{"formula": "LaIrH6", "sg": "#166", "case": "+1.2% biaxial strain in the (11-20) plane", "xc": "DFT-r2SCAN", "energy difference ΔE with respect to the unstrained lattice [meV atom⁻¹]": 1.275, "mean in-plane stress (negative in compression) [GPa]": 1.784}
{"formula": "MgTe (magnesium telluride)", "sg": "#136", "case": "at 0.5 GPa", "measured": "MgTe (phase not stated) at ambient pressure: band gap 3.49 eV", "xc": "optB88-vdW", "calculated VBM–CBM gap [eV]": 2.12}